formula, space group, functional, result
lanthanum yttrium oxide (La5Y11O24), P1, r²SCAN, band gap pressure coefficient 12.8 meV/GPa; calculated dE_g/d ln V -1.75 eV; calculated V(∂E_g^dir/∂V) -2.71 eV; K 136 GPa
C4H12AlN, P21/c, r²SCAN+rVV10, bulk modulus 8 GPa